First-principles data

hybrid DFT (HSE06) gives calcium indium sulfide (space group Imma) a calculated minimum direct band gap of 1.43 eV. In the lab, CaIn2S4 (Fd-3m) shows an optical gap of 2.03 eV (powder, direct, hydrothermal microspheres, UV-Vis DRS Tauc plot). hybrid DFT (HSE06) predicts that Ba2Mo2O7Br2 (space group C2/m) has a calculated minimum direct band gap of 0.47 eV, a crystal density of 4.81 g/cm3 and an energy relative to competing phases of 167 meV atom⁻¹. hybrid DFT (HSE06) gives ReNCl4 (space group I4) a calculated minimum direct band gap of 2.09 eV. DFT (r2SCAN) gives AuC2KN2 (space group R-3m) a calculated minimum direct band gap of 4.40 eV. hybrid DFT (HSE06) gives C2CoLiN4 (space group Pnnm) a calculated minimum direct band gap of 3.10 eV. hybrid DFT (HSE06) predicts that Ge5S12Sr2 (space group P1) has a calculated minimum direct band gap of 2.41 eV. hybrid DFT (HSE06) gives LiMgAlF6 (space group P312) a calculated minimum direct band gap of 10.20 eV, a crystal density of 3.21 g/cm3 and an energy relative to competing phases of 14 meV atom⁻¹. hybrid DFT (HSE06) predicts that BaCaMgTe3 (space group Cmcm) has a calculated minimum direct band gap of 2.35 eV.